Calculated properties

At the r2SCAN+rVV10 level, the band of the twist of NH2 bonded to Ru and Si (mixed with the wag of NH2 bonded to Ru and Si; one mode per cell) at the reacting site after the step Ru(chd)(CO)3 → Ru(chd)(CO)2* + CO (chd = 1,3-cyclohexadiene) on β-Si3N4(0001) with 6.0 NH2 and 6.0 NH per nm² (1.5 nm² cell) (remark: such values missed their lab check in r2SCAN+rVV10; the product may have lower forms) shows a harmonic vibrational wavenumber ν̃ of 1020 cm-1.
According to RPBE at r2SCAN's lattice, N substituting for P next to Cd substituting for In in cubic InP (F-43m) (charge -1, C3v symmetry, local vibrational mode: the highest of 2, 2-fold degenerate) has a harmonic vibrational frequency (64-site supercell, single k-point) of 463 cm-1.
According to rev-vdW-DF2, the band of the torsion of CH3 bonded to C (mixed with the Hf-N stretch of N bonded to two C and Hf; one mode per cell) at the reacting site before the step (O)2Hf(NEtMe)2* + H2O → (O)2Hf(NEtMe)(OH)* + HNEtMe (earlier: Hf(NEtMe)4 binds at O-H and loses NEtMe as HNEtMe, then the grafted group loses NEtMe as HNEtMe to another O-H) on a-SiO2 with 4.1 surface OH sites per nm² (computational cell 1.5 nm² in area) (remark: such values missed their lab check in r2SCAN+rVV10; one small patch, and a learned potential made the glass; less sure, as it couples to atoms that were held) has a harmonic vibrational wavenumber ν̃ of 295 cm-1.
At the r2SCAN+rVV10 level, a gain peak (mostly the scissor of CH2 bonded to C and Ga) in the infrared difference spectrum (after less before, reacting groups only, field normal to the surface, 20 cm-1 line width) of the step O-H* + GaEt3 → O-GaEt2* + C2H6 on hydroxylated (-111) surface of monoclinic HfO2 with 2.3 terminal OH/nm² and 2.3 bridging OH/nm² (computational cell 1.3 nm² in area) (remark: such values missed their lab check in r2SCAN+rVV10; the product may have lower forms) shows a harmonic vibrational wavenumber ν̃ of 1441 cm-1.
At the RPBE at r2SCAN's lattice level, a vacancy of In next to interstitial H in CuAu-I ordered InGaAs2 (P-4m2) (In and Ga in alternate (001) planes (the real alloy is mostly random), charge -1, Cs symmetry, local vibrational mode: the 2nd highest of 3, a bend or wag of H across its bond to As) shows a harmonic vibrational frequency (64-site supercell, single k-point) of 574 cm-1.
According to r2SCAN+rVV10, the band of the Ga-O stretch of O bonded to Ga and Si (one mode per cell) at the reacting site after the step O-SiH3* + H2O → O-SiH2(OH)* + H2 (earlier: SiH3(NiPr2) binds at O-H and loses NiPr2 as HNiPr2) on a-InGaZnO4 with 6.9 surface OH sites per nm² (computational cell 1.2 nm² in area) (remark: such values missed their lab check in r2SCAN+rVV10; one small patch, and a learned potential made the glass; the product may have lower forms) has a harmonic vibrational wavenumber ν̃ of 532 cm-1 and a harmonic wavenumber with deuterium substituted for hydrogen of 481 cm-1.
At the PBEsol level, the band of the rock of NH2 bonded to Ga and Hf (one mode per cell) at the reacting site after the step N-H* + HfCl4 → N-HfCl3* + HCl on NH2/H-terminated GaN(10-10) (one NH2 on each surface Ga, one H on each surface N) (computational cell 1.0 nm² in area) (remark: the product may have lower forms) shows a harmonic vibrational wavenumber ν̃ of 566 cm-1.
According to RPBE at r2SCAN's lattice, a missing O atom next to Si substituting for Y in cubic O3Y2 (charge +1, C1 symmetry, local vibrational mode: the highest of 3) (remark: its lab check passed, but had no case like this) has an ω_harm of 657 cm-1.